{"compound": "SnO", "space_group": "P63mc", "method": "r2SCAN+rVV10", "ρ [g cm⁻³]": 5.675, "average distance from each atom to its closest neighbor [angstrom]": 2.173, "unit-cell parameter a [angstrom]": 4.112, "c [angstrom]": 5.383, "shortest Sn–X distance (X any atom) [angstrom]": 2.173, "measured": "SnO (tetragonal, P4/nmm): density 6.45 g/cm³ (298 K)"}
{"compound": "ClCuH₂O", "space_group": "Cmcm, #63", "method": "PBEsol", "calculated minimum vertical band gap [eV]": 1.483}
{"compound": "monoclinic HfO₂", "system": "-1% biaxial strain in the (001) plane", "method": "PBE", "electron effective mass [m_0]": 1.44}
{"compound": "Sr2RuSnO6", "space_group": "I4/m", "system": "at 5 GPa", "method": "PBEsol", "magnetic moment [μ_B/atom]": 0.20}
{"compound": "Cu₂GeLi₄Sb", "space_group": "P4̄m2, #115", "method": "PBE", "atomic volume [Å3/atom]": 14.5}
{"compound": "HfO₆Pb₂Sn", "space_group": "Fm3̄m, #225", "method": "SevenNet-0 (machine-learned potential)", "atomic volume [Å3/atom]": 14.1}
{"compound": "zinc-blende SZn", "system": "+1.6% uniaxial strain along [001]", "method": "PBEsol", "electron effective mass [m_0]": 0.17, "measured": "unstrained SZn (zincblende, F-43m): electron mass 0.34 m_e (average mass at zone centre)"}
{"compound": "As₄CaCo₄Sr", "space_group": "C2/m, #12", "method": "PBE", "magnetic moment [μ_B/atom]": 0.24}
{"compound": "GaIn₂N₄Sc", "space_group": "Cm, #8", "system": "-1% biaxial strain in the (001) plane", "method": "PBEsol", "unit-cell parameter a [angstrom]": 12.40, "b [angstrom]": 3.394, "c [angstrom]": 5.967, "ρ [g cm⁻³]": 5.960, "average distance from each atom to its closest neighbor [angstrom]": 2.030, "shortest Sc nearest-neighbour distance [angstrom]": 2.046}
{"compound": "GeN₈Si₂Sn₃", "space_group": "Pm, #6", "system": "-1% biaxial strain in the (100) plane", "method": "PBE", "unit-cell parameter a [angstrom]": 8.340, "b [angstrom]": 3.172, "c [angstrom]": 8.265, "ρ [g cm⁻³]": 5.188, "average distance from each atom to its closest neighbor [angstrom]": 1.851, "shortest N nearest-neighbour distance [angstrom]": 1.728}
{"compound": "Al₂BaMg₃Nb₂O₁₂", "space_group": "I4mm, #107", "method": "HSE06@PBE", "calculated electronic band gap [eV]": 3.02}
{"compound": "hexagonal Ge₂Sb₂Te₅", "system": "+1.2% shear strain between [0001] and [1-100]", "method": "HSE06@PBE", "calculated electronic band gap [eV]": 0.44, "measured": "unstrained Ge2Sb2Te5 (hexagonal, P-3m1): optical gap 0.5 eV"}
{"compound": "Sr2AgInO4", "space_group": "P4/mmm", "system": "on the lattice of Ba2AgInO4", "method": "HSE06@PBE", "calculated electronic band gap [eV]": 2.41}
{"compound": "Ge₄SiTi₃", "space_group": "P3m1, #156", "method": "r2SCAN", "remark": "doubtful: the gap is so narrow that the bands may be inverted", "orientationally averaged effective hole mass (harmonic average) [m_0]": 2.354}
{"compound": "CrMo₆N₈W", "space_group": "Pm, #6", "method": "LDA", "average DOS within approximately ±0.4 eV of the Fermi level [states/eV per atom]": 0.455}
{"compound": "Cu3Au-type Ni₃Pt", "method": "r2SCAN", "average DOS within approximately ±0.2 eV of the Fermi level [states/eV per atom]": 1.230, "average band velocity magnitude at EF [10⁵ m/s]": 2.973, "electron spin polarization in an energy window around EF [%]": -75.58, "highest spin magnetic moment among all atomic sites [Bohr magnetons]": 0.855}